Computed values

Zr2InC MAX phase (space group P63/mmc), -3% uniaxial strain along [0001] by rSCAN => electronic DOS in a window of about ±0.2 eV centered on the Fermi energy 0.285 states/eV per atom
trigonal MgCdSe2 (space group P3m1, trigonal), P3m1 order with 12% unlike pairs by MS2 (remark: doubtful: it includes the strain energy of another functional's geometry) => energy difference ΔE with respect to the P63mc ordered configuration -0.046 meV/atom
hexagonal ZrMoN2 (space group P-6m2, hexagonal), +0.5% biaxial strain in the (0001) plane by vdW-DF-cx => atomic volume 12.8 Å3/atom
orthorhombic WTaSi4 (space group Cmme, orthorhombic) by r²SCAN => atomic volume 14.0 Å3/atom
trigonal Hg2STe (space group P3m1, trigonal) by PET-OMat-S (machine-learned potential) => atomic volume 31.8 Å3/atom
rhombohedral W6Cr7 (space group R-3m, rhombohedral) by GGA-PBE => ΔE_f 0.06 eV/atom
zircon-type scandium phosphate, -1% biaxial strain in the (001) plane by PET-OMat-S (machine-learned potential) => total energy per atom referenced to zero strain 1.584 meV/atom, avg. in-plane stress (+ = tension) -2.404 GPa
alpha-quartz-type carbon dioxide, at 4 GPa by DFT-LDA (remark: doubtful: it includes the strain energy of another functional's geometry) => enthalpy relative to the P41212 phase 63.97 meV/atom
tetragonal Li2CuS2 (space group I-4, tetragonal) by GGA-PBE => computed energy gap 0.00 eV
Cd3SeTe2 (space group I-4m2) by GGA-PBE => computed energy gap 0.57 eV
cubic B4N3P (space group P-43m, cubic) by PET-OMAD-S (machine-learned potential) => lowest zone-center optical phonon frequency (negative if imaginary) 467.5 cm^-1
Y3InN4 (space group R-3m), -2.4% uniaxial strain along [0001] by r²SCAN => lattice parameter along the a axis 3.461 Å, lattice constant c 32.26 Å, density 6.516 g/cm^3, mean distance to the closest neighbouring atom 2.401 Å, minimum distance from Y to its nearest neighbors 2.388 Å, distance from Y to its farthest first-shell neighbor 2.435 Å
Zn6SSe3Te2 (space group P3m1) by optB88-vdW => atomic volume 24.6 Å3/atom
monoclinic PbZn3Se2Te2 (space group Cm, monoclinic) by GGA-PBEsol => ⟨d_NN⟩ (Zn site, 4-fold coordination) 2.577 Å
tetragonal Pb3HfTi2O9 (space group P4/mmm, tetragonal) by r²SCAN => m_h* (harmonic average over directions) 0.446 m_e
trigonal GaScN2 (space group P3m1, trigonal) by PET-OMAD-S (machine-learned potential) => ΔE_f -1.14 eV/atom